a PtSeTe/MoxW1−xSe2 (x = 0.5) heterobilayer was studied in r²SCAN+rVV10 with HSE06 band edges, where its ΔE_c (top layer relative to the bottom layer) equals -0.0886 eV. Within r²SCAN+rVV10 with HSE06 band edges, a magnesium hydroxide/MoSSe heterobilayer is found to have a ΔE_c (top layer relative to the bottom layer) of 2.63 eV. Within r²SCAN+rVV10 with HSE06 band edges, a WSi2N4/zirconium disulfide heterobilayer (remark: unreliable, as it has next to no gap) is found to have a ΔE_c (top layer relative to the bottom layer) of 2.09 eV. a tin disulfide/WTeSe heterobilayer was studied in r²SCAN+rVV10 with HSE06 band edges, where its ΔE_c (top layer relative to the bottom layer) equals -0.986 eV. an aluminum oxychloride/PtSSe heterobilayer was studied in r²SCAN+rVV10 with HSE06 band edges, where its ΔE_c (top layer relative to the bottom layer) equals 2.48 eV. Within r²SCAN+rVV10 with HSE06 band edges, a calcium iodide/platinum ditelluride heterobilayer is found to have a ΔE_c (top layer relative to the bottom layer) of 1.44 eV. Within r²SCAN+rVV10 with HSE06 band edges, a hafnium disulfide/antimony triiodide heterobilayer is found to have a ΔE_c (top layer relative to the bottom layer) of -0.823 eV. a magnesium chloride/gallium selenide heterobilayer was studied in r²SCAN+rVV10 with HSE06 band edges, where its ΔE_c (top layer relative to the bottom layer) equals 1.56 eV.